Simulation summary

DFT (r2SCAN) gives a neutral P-on-Ti antisite in a sheet of TiPBr (36-atom supercell, referenced to the pure elements) a defect formation enthalpy ΔH<sub>f</sub> of 2.2 eV.
DFT (PBEsol) predicts that Sn at a substitutional site in c-elemental silicon (1/54 substitution) has a substitution energy E<sub>sub</sub> of 0.6 eV.